Computed values

Task: estimate the DFT (PBEsol) result for cubic Sr2NaO6I in Fm-3m (remark: doubtful).
Answer: energy of formation -1.92 eV/atom

Task: estimate the GLLB-SC result for In2AlAs3 in I-4m2.
Answer: mean electron mass 0.04 m_e